Computed values

| crystal | method | remark | segregation energy from the same defect in bulk TiN (negative if bound) [eV] |
|---|---|---|---|
| diffusion of the interstitial Cu along the Σ5 (210)[001] symmetric tilt grain boundary in rock-salt TiN | RPBE | not checked against measurements | -6.42 |